First-principles data

r²SCAN predicts that Ca4NiSn8 [Pmm2] has an ε2^inter(0.5 eV) of 106, an ε2^inter(0.75 eV) of 75, an ε2^inter(1 eV) of 50, an ε2^inter(1.25 eV) of 38, an ε2^inter(1.5 eV) of 23 and an ε2^inter(2 eV) of 12.